α-cristobalite SiO2(101) with 4.9 single silanols per nm², band of the antisymmetric Ge-O stretch of OH bonded to Ge (one mode per cell) at the reacting site before the step Ge-O-H* + HfCl4 → Ge-O-HfCl3* + HCl (earlier: GeCl4 binds at O-H and loses Cl as HCl, then H2O replaces the grafted group's Cl with OH, releasing HCl (three times)), 1.6 nm² cell by r²SCAN+rVV10 (remark: such values missed their lab check in r2SCAN+rVV10) -> harm. freq. 771 cm-1, harmonic wavenumber ν̃ of the deuterated analogue (D instead of H) 758 cm-1